crystal  space group  functional  theoretical density [g/cm3]  mean distance to the closest neighbouring atom [Å]  cell parameter a [Å]  b lattice parameter [Å]  lattice constant c [Å]  mean distance between the lutetium site and the 6 closest atoms [Å]
Lu4Se5S  P-1  PBEsol  7.402  2.711  6.723  6.741  6.776  2.753